{"compound": "Cs3La3Si2I4", "space_group": "Cc", "system": "Ba substituting for La (site 1 of 3), 1 in 6", "method": "r2SCAN meta-GGA", "calculated width of the largest electronic gap close to EF [eV]": 0.583, "calculated E_gap (HOMO-LUMO) [eV]": 0.118}
{"compound": "Mo1 S4 Se2 W2", "space_group": "Cm", "system": "neutral vacancy on the S sublattice (V_S) (site 1 of 4), periodic cell with 27 atoms", "method": "PBE+D3(BJ)", "calculated width of the largest electronic gap close to EF [eV]": 0.553, "calculated E_gap (HOMO-LUMO) [eV]": 0.553}
{"compound": "wurtzite LiF", "space_group": "P6_3mc", "system": "S substitutional on F (S_F), 1 of 18 replaced", "method": "r²SCAN+D3(BJ)", "calculated width of the largest electronic gap close to EF [eV]": 5.252, "calculated E_gap (HOMO-LUMO) [eV]": 0.000, "experiment": "undoped LiF (NaCl structure, Fm-3m): band gap 13.6 eV"}
{"compound": "molybdenite (MoS2)", "space_group": "P6_3/mmc", "system": "with +1.5% equibiaxial strain applied parallel to (0001)", "method": "r2SCAN meta-GGA", "calculated width of the largest electronic gap close to EF [eV]": 0.830, "calculated E_gap (HOMO-LUMO) [eV]": 0.830}
{"compound": "Bi1 Ga1 O3", "space_group": "R3c", "method": "HSE06@PBE", "calculated width of the largest electronic gap close to EF [eV]": 4.162, "calculated E_gap (HOMO-LUMO) [eV]": 4.162}
{"compound": "Ba1 O6 Sn1 Zr2", "space_group": "Pmm2", "system": "Au substitutional on Sn (Au_Sn), 1 of 4 replaced", "method": "r2SCAN meta-GGA", "calculated width of the largest electronic gap close to EF [eV]": 2.139, "calculated E_gap (HOMO-LUMO) [eV]": 0.506}
{"compound": "Ge1 O6 Si2", "space_group": "C2", "system": "neutral vacancy on the O sublattice (V_O) (site 3 of 3), periodic cell with 54 atoms", "method": "r2SCAN meta-GGA", "calculated width of the largest electronic gap close to EF [eV]": 5.058, "calculated E_gap (HOMO-LUMO) [eV]": 5.058}
{"compound": "In1 Te5 Tl1", "space_group": "I-4", "method": "PBE+D3", "calculated width of the largest electronic gap close to EF [eV]": 0.322, "calculated E_gap (HOMO-LUMO) [eV]": 0.322}
{"compound": "As2 Ga4 P1 Sb1", "space_group": "R3m", "system": "Te substitutional on Sb (Te_Sb), 1 of 4 replaced", "method": "r²SCAN+D3(BJ)", "calculated width of the largest electronic gap close to EF [eV]": 0.387, "calculated E_gap (HOMO-LUMO) [eV]": 0.000}
{"compound": "Cd5 S2 Se1 Te2", "space_group": "Cm", "method": "HSE06 hybrid DFT", "calculated width of the largest electronic gap close to EF [eV]": 0.876, "calculated E_gap (HOMO-LUMO) [eV]": 0.876}
{"compound": "CsLiBr2", "space_group": "P4/nmm", "system": "neutral Br vacancy (6-fold site), 32-atom cell", "method": "r2SCAN meta-GGA", "calculated width of the largest electronic gap close to EF [eV]": 3.590, "calculated E_gap (HOMO-LUMO) [eV]": 0.665}
{"compound": "Bi2 Li1 O7 Sc1", "space_group": "C2", "system": "N substitutional on O (N_O) (site 3 of 4), N doping level: 7.14%", "method": "GGA-PBEsol", "calculated width of the largest electronic gap close to EF [eV]": 0.412, "calculated E_gap (HOMO-LUMO) [eV]": 0.412}